Simulation summary

r2SCAN+rVV10 gives HNMe2 adsorbed on bare amorphous Al2O3 (molecular adsorption, coverage 0.90 nm⁻²) (remark: one small patch, and a learned potential made the glass) a d_min(N_ads-Al_surf) of 1.99 angstrom, a maximum change in C–N bond length upon adsorption of 0.027 angstrom and a maximum change in C–H bond length upon adsorption of -0.010 angstrom.